formula	symmetry	case	method	minimum optical phonon frequency ω_min at the Γ point (imaginary modes negative) [1/cm]
Cu₃Ti	No. 59	ε_[100] = -0.5%, uniaxial	r²SCAN	116.8
GeMn₂Rh	No. 123	-	PET-OMat-S (machine-learned potential)	147.0